At the PBEsol level, lead on the aluminum site (site 1 of 4) in ordered Sr$_{0.75}$Ca$_{0.25}$Al$_{2}$ (P3m1) (1 in 24) shows a density of states within about 0.4 eV of the Fermi level of 0.497 states/eV per atom.
At the HSE06 level, a neutral yttrium-site vacancy (6-fold site) in Al$_{2}$Y$_{3}$ (P4/mbm) (30-atom cell) shows a density of states within about 0.4 eV of the Fermi level of 0.848 states/eV per atom.
According to r2SCAN+SOC, Ga$_{2}$CuSc$_{2}$ (P4/mbm) has a density of states within about 0.4 eV of the Fermi level of 0.591 states/eV per atom.
At the HSE06+D3(BJ) level, neutral fluorine at an interstitial site in Pt$_{2}$Sn$_{2}$TaSe$_{10}$ (P$\bar{3}$m1) (45-atom cell) shows a density of states within about 0.4 eV of the Fermi level of 0.079 states/eV per atom.
At the r2SCAN level, MoNb$_{5}$Ti$_{2}$ (I4/mmm) shows a density of states within about 0.4 eV of the Fermi level of 1.385 states/eV per atom.
At the HSE06 level, Fe$_{3}$B$_{4}$ (Immm) shows a density of states within about 0.4 eV of the Fermi level of 0.197 states/eV per atom, a spin polarisation near the Fermi level of -42.88 % and a largest spin moment on one atom of 3.333 μB.
At the PBEsol+D3(BJ) level, CuMg$_{7}$Si$_{4}$ (Cm) (middle pair) shows a density of states within about 0.4 eV of the Fermi level of 0.294 states/eV per atom.
At the PBEsol level, a neutral cobalt-site vacancy in CoScP (P31m) (27-atom cell) shows a density of states within about 0.4 eV of the Fermi level of 0.615 states/eV per atom, a spin polarisation near the Fermi level of 3.08 %, a net spin moment of the cell of 1.563 μB and a largest spin moment on one atom of 0.331 μB.
At the LDA level, ordered Ta$_{0.25}$Nb$_{0.75}$C (Pm$\bar{3}$m) shows a density of states within about 0.4 eV of the Fermi level of 0.359 states/eV per atom.
At the r2SCAN level, a neutral Te interstitial in Zr3TaSe7Te (Cm) (36-atom cell) shows a density of states within about 0.4 eV of the Fermi level of 0.263 states/eV per atom.
At the PBEsol level, a neutral copper-on-molybdenum antisite defect (next to 12 Al) in Al$_{10}$Cu$_{2}$Mo$_{3}$W (Cmmm) (32-atom cell) shows a density of states within about 0.4 eV of the Fermi level of 0.237 states/eV per atom.
According to HSE06, a neutral platinum-on-tin antisite defect in SnPt$_{4}$ (C2/c) (30-atom cell) has a density of states within about 0.4 eV of the Fermi level of 0.513 states/eV per atom.